{"formula": "Ru(0001) (clean) vs. a-SiO2 (4.1 OH nm⁻²)", "case": "initial uptake of (diisopropylamino)silane after the inhibitor aniline (100 Pa; a full layer wherever it stays), partial pressure of the precursor: 10 Pa", "xc": "transition-state theory on r2SCAN+rVV10 (no better than guessing on published processes)", "remark": "this method missed its lab check on sticking probabilities; first steps on ideal surfaces, not a film's selectivity; one patch of a glass that a learned potential made; the reference surface relaxed to a lower form; the slab has a lower form; this approach missed its lab check on selectivity; uptake on Ru(0001) may be too high", "log10 of the uptake rate on Ru(0001) over that on SiO2 (150 °C)": 0.0, "log10 of the uptake rate on Ru(0001) over that on SiO2 (250 °C)": 0.4, "log10 of the uptake rate on Ru(0001) over that on SiO2 (350 °C)": 1.2}